| crystal | symmetry | case | functional | remark | result |
|---|---|---|---|---|---|
| amorphous In-Ga oxide (In:Ga = 2:1) | - | O atom (bonded to 2 In and 1 Ga; 2.77 Å from the defect) at two interstitial H from a split H2 (charge 0; as one H on metal and a hydroxyl; the metals nearest to either H are In at 1.7 Å, Ga at 2.5 Å, In at 2.7 Å, In at 2.8 Å and In at 3.0 Å) | r2SCAN | such values missed their lab check; a learned potential made the glass | ¹⁷O quadrupolar coupling constant C_Q 4.64 MHz; asymmetry η_Q of the quadrupole coupling tensor 0.53 |
| wurtzite AlN | P63mc | Zr on Al's site next to interstitial H, charge +1, spin 1/2, about Cs symmetry, nucleus: Al with 4 N at 1.88 to 1.90 Å, 3.92 Å from the atom with the most spin, mean of 2 alike | r2SCAN on HSE06 geometries | this charge is never the stable one | Voronoi atomic spin population ρ 0.014 electrons |
| cleavage of the Si–Br bond in the Si(SiH₃)₃–Br cluster model of halogen-etched silicon by OH⁻ in aqueous solution | - | 3 more waters included explicitly, 1 mol dm⁻³ etchant, proceeds directly with no adduct | ωB97M-V/SMD//B3LYP-D4 | this method missed its lab check; the change with temperature is unreliable; rough, as its top isn't a saddle | overall free-energy barrier ΔG‡ (80 °C, largest climb from the reactants or any earlier minimum) 40.3 kJ mol⁻¹; log10 k (Eyring, per bond, k in s⁻¹, 80 °C, 1 M etchant) 6.9 |
| (111) face of bare silver | - | ordered monolayer of the thiol C11H22S (R-SH → RS* + ½ H2, R = undec-10-enyl), molecular coverage 4.63 nm⁻², 1 per periodic cell | optB88-vdW on rev-vdW-DF2 geometries | this kind of calculation missed its lab check; without the metal adatoms that real thiolates bind; such changes were mostly too negative; noisy by about 0.05 eV | work function difference (coated minus uncoated) -0.23 eV |